DFT results

Q: What does HSE06 give for the (001) surface plane of Pt2Ni [I4/mmm, tetragonal] (22.0 Å thick)?
A: The calculated bandgap energy is 0.00 eV.

Q: What does AM05 give for Cs2CaCl2IBr [Cmcm, orthorhombic]?
A: The calculated bandgap energy is 4.43 eV.

Task: estimate the HSE06 result for BiInO3 [R3c].
Answer: calculated bandgap energy 4.38 eV

Q: What does HISS+SOC give for NaSrAs [F-43m]?
A: The calculated bandgap energy is 2.21 eV.

Q: What does HSEsol give for Ca4S3 [R-3m, rhombohedral]?
A: The calculated bandgap energy is 0.00 eV.

Q: What does HSE06 give for the (101) surface plane of Ti3Pd4 [I4/mmm, tetragonal] (9.6 Å thick)?
A: The calculated bandgap energy is 0.00 eV.

Q: What does HSE06 give for the (110) surface plane of BaSr4Ca [P4/mmm, tetragonal] (13.3 Å thick)?
A: The calculated bandgap energy is 0.00 eV.

Task: estimate the r2SCAN result for Nb3Ru4Cu [I4/mmm].
Answer: calculated bandgap energy 0.00 eV

Task: estimate the HSE06 result for the (100) surface plane of La2Zn2In [P4/mbm, tetragonal] (7.2 Å thick).
Answer: calculated bandgap energy 0.00 eV

Q: What does PBEsol give for the (11-20) surface plane of NaBC [P6_3/mmc, hexagonal] (5.6 Å thick)?
A: The calculated bandgap energy is 0.99 eV.

Task: estimate the PBEsol result for the (100) surface plane of ordered Zr0.75Ti0.25N [I4/mmm, tetragonal] (6.7 Å thick).
Answer: calculated bandgap energy 0.00 eV

Task: estimate the HSE06 result for the (11-20) surface plane of V3CoNi2Si3 [P3m1, trigonal] (5.6 Å thick).
Answer: calculated bandgap energy 0.00 eV

Task: estimate the TASK result for the (010) surface plane of IrSiTe [P2_1/c, monoclinic] (6.3 Å thick).
Answer: calculated bandgap energy 0.34 eV

Q: What does r²SCAN+SOC give for the (001) surface of TaNbGe [Pnma] (12.7 Å film)?
A: The calculated bandgap energy is 0.00 eV.

Q: What does HSEsol give for the (11-20) surface plane of MgYRh4Sb2 [R-3m, rhombohedral] (11.1 Å thick)?
A: The calculated bandgap energy is 0.00 eV.

Q: What does HSE06+D3 give for a nanosheet of AgInP2Se6 [P-31c, trigonal] (4-layer)?
A: The calculated bandgap energy is 1.63 eV.

Task: estimate the HSE06 result for Ag2CuZn3 [Cmmm, orthorhombic].
Answer: calculated bandgap energy 0.00 eV

Task: estimate the r2SCAN result for the (11-20) surface plane of NaLiBe2P2 [P-3m1, trigonal] (9.1 Å thick).
Answer: calculated bandgap energy 1.62 eV

Q: What does TASK give for sulfur [C222_1, orthorhombic]?
A: The calculated bandgap energy is 2.19 eV.
Experimentally, S (Fddd) has a band gap of 2.65 eV (direct).

Task: estimate the PBEsol+DMFT result for CrMo3Fe16Rh4 [P-43m, cubic].
Answer: calculated bandgap energy 0.00 eV

Q: What does HSE12 give for Mg2SeI2 [R-3m, rhombohedral]?
A: The calculated bandgap energy is 3.78 eV.

Task: estimate the r2SCAN result for MnFe2Co3Ni4 [Pmm2].
Answer: calculated bandgap energy 0.00 eV

Q: What does HSE06 give for the (100) surface plane of plutonium oxybromide [P4/nmm, tetragonal] (4.0 Å thick)?
A: The calculated bandgap energy is 2.71 eV.

Task: estimate the HSE06 result for the (010) surface plane of RbK2SnSb3 [Cm, monoclinic] (8.6 Å thick).
Answer: calculated bandgap energy 0.33 eV

Task: estimate the HSE06 result for the (10-10) surface plane of Pd5Zn [P-62m, hexagonal] (12.3 Å thick).
Answer: calculated bandgap energy 0.00 eV

Task: estimate the rev-vdW-DF2 result for a nanosheet of ScTaS4 [P2/m, monoclinic] (3-layer) (remark: doubtful: the gap is so narrow that the bands may be crossed or inverted).
Answer: calculated bandgap energy 0.03 eV

Q: What does r2SCAN give for Ba2CaMgCd2P2As2 [Cm, monoclinic]?
A: The calculated bandgap energy is 1.12 eV.

Q: What does HSE06 give for the (100) surface plane of LaRuAsO [P4/nmm, tetragonal] (4.1 Å thick)?
A: The calculated bandgap energy is 0.51 eV.

Q: What does GLLB-SC give for HfSSe [Cm, monoclinic]?
A: The calculated bandgap energy is 1.46 eV.

Q: What does HSE06 give for Ag2AlF5 [Immm, orthorhombic]?
A: The calculated bandgap energy is 3.67 eV.

Task: estimate the PBEsol result for PdPt3S8 [C2/m, monoclinic].
Answer: calculated bandgap energy 0.00 eV

Task: estimate the HISS result for AuSb2S2 [P2_1/m, monoclinic].
Answer: calculated bandgap energy 0.00 eV